Fe2O9PdSr3 (P-3m1) was studied in r²SCAN+U, where its logarithmic volume derivative of the magnetic moment equals 0.45 and its bulk modulus under hydrostatic loading equals 158 GPa.
Within DFT-r2SCAN, Al3Fe3V2 (Immm) is found to have a logarithmic volume derivative of the magnetic moment of 2.34 and a bulk modulus under hydrostatic loading of 123 GPa.
Within DFT-r2SCAN, NbNi12Sb3 (P4/mmm) is found to have a logarithmic volume derivative of the magnetic moment of 5.03 and a bulk modulus under hydrostatic loading of 191 GPa.
Within DFT-r2SCAN, Ag3Hf2Rh (P4mm) is found to have a logarithmic volume derivative of the magnetic moment of 0.52 and a bulk modulus under hydrostatic loading of 144 GPa.
Within DFT-r2SCAN, Y4Pt (I4/m) is found to have a logarithmic volume derivative of the magnetic moment of -0.07 and a bulk modulus under hydrostatic loading of 52.3 GPa.
Within DFT-r2SCAN, LaMnRuP2 (I-4m2) is found to have a logarithmic volume derivative of the magnetic moment of 0.99 and a bulk modulus under hydrostatic loading of 110 GPa.
Within DFT-r2SCAN, Ga2MnPd (P4/mmm) is found to have a logarithmic volume derivative of the magnetic moment of 0.93 and a bulk modulus under hydrostatic loading of 118 GPa.
Fe9Ta2Y (R-3m) was studied in DFT-r2SCAN, where its logarithmic volume derivative of the magnetic moment equals 1.01 and its bulk modulus under hydrostatic loading equals 163 GPa.
Within DFT-r2SCAN, AuCaY2 (Cmcm) is found to have a logarithmic volume derivative of the magnetic moment of -0.38 and a bulk modulus under hydrostatic loading of 40.1 GPa.
BFe4Zr (P6/mmm) was studied in DFT-r2SCAN, where its logarithmic volume derivative of the magnetic moment equals 1.08 and its bulk modulus under hydrostatic loading equals 173 GPa.
Within DFT-r2SCAN, Fe3W4 (P6/mmm) is found to have a logarithmic volume derivative of the magnetic moment of 1.99 and a bulk modulus under hydrostatic loading of 252 GPa.
Cr2O7Zr (Pnnm) was studied in r²SCAN+U, where its logarithmic volume derivative of the magnetic moment equals 0.60 and its bulk modulus under hydrostatic loading equals 116 GPa.
Within DFT-r2SCAN, CCoDy (P4_2/mmc) (remark: 4f moments left out) is found to have a logarithmic volume derivative of the magnetic moment of 1.28 and a bulk modulus under hydrostatic loading of 137 GPa.
LuMn6Sn6 (P6/mmm) was studied in DFT-r2SCAN, where its logarithmic volume derivative of the magnetic moment equals 0.93 and its bulk modulus under hydrostatic loading equals 64.0 GPa.
F6LiPt (R-3) was studied in DFT-r2SCAN, where its logarithmic volume derivative of the magnetic moment equals 0.02 and its bulk modulus under hydrostatic loading equals 23.0 GPa.
Within DFT-r2SCAN, CoIr2Rh5 (I4/mmm) is found to have a logarithmic volume derivative of the magnetic moment of 0.92 and a bulk modulus under hydrostatic loading of 285 GPa.
Mn8ZnZr3 (P3m1) was studied in DFT-r2SCAN, where its logarithmic volume derivative of the magnetic moment equals 1.25 and its bulk modulus under hydrostatic loading equals 76.5 GPa.
Within DFT-r2SCAN, Fe2Ni7 (P-62m) is found to have a logarithmic volume derivative of the magnetic moment of 0.63 and a bulk modulus under hydrostatic loading of 206 GPa.
Within DFT-r2SCAN, CoNi8Rh4 (C2/m) is found to have a logarithmic volume derivative of the magnetic moment of 0.94 and a bulk modulus under hydrostatic loading of 223 GPa.
Within DFT-r2SCAN, FeRuIrGe (F-43m) is found to have a logarithmic volume derivative of the magnetic moment of 0.39 and a bulk modulus under hydrostatic loading of 244 GPa.
Within DFT-r2SCAN, Gd3OZn (Pm-3m) is found to have a logarithmic volume derivative of the magnetic moment of 0.10 and a bulk modulus under hydrostatic loading of 79.2 GPa.
Within DFT-r2SCAN, Ta4FeRu3 (I4/mmm) is found to have a logarithmic volume derivative of the magnetic moment of 1.93 and a bulk modulus under hydrostatic loading of 254 GPa.
Within DFT-r2SCAN, Eu3Rh (Pnma) is found to have a logarithmic volume derivative of the magnetic moment of 0.01 and a bulk modulus under hydrostatic loading of 30.1 GPa.
Within DFT-r2SCAN, As2PSbTi4 (P-3m1) is found to have a logarithmic volume derivative of the magnetic moment of 8.68 and a bulk modulus under hydrostatic loading of 111 GPa.
Within DFT-r2SCAN, FeGa4Rh3 (P4/mmm) is found to have a logarithmic volume derivative of the magnetic moment of 1.72 and a bulk modulus under hydrostatic loading of 177 GPa.
Within DFT-r2SCAN, Sc6GaSn2 (P-62m) is found to have a logarithmic volume derivative of the magnetic moment of 0.11 and a bulk modulus under hydrostatic loading of 73.0 GPa.
FeGeRh4Zn2 (P4/mmm) was studied in DFT-r2SCAN, where its logarithmic volume derivative of the magnetic moment equals 0.35 and its bulk modulus under hydrostatic loading equals 212 GPa.
Within DFT-r2SCAN, CuMg3S8Sn2 (Imm2) is found to have a logarithmic volume derivative of the magnetic moment of 0.39 and a bulk modulus under hydrostatic loading of 69.1 GPa.
Within r²SCAN+rVV10, Ba2Ge2IrRh (P-4m2) is found to have a logarithmic volume derivative of the magnetic moment of -1.82 and a bulk modulus under hydrostatic loading of 24.8 GPa.